| Crystal | Space group | Functional | Mixing energy relative to LiYI4 and LiYBr4 in the P2/m structure [meV atom⁻¹] |
|---|---|---|---|
| Li2Y2I5Br3 | Cm | r2SCAN+D3(BJ) | 5.413 |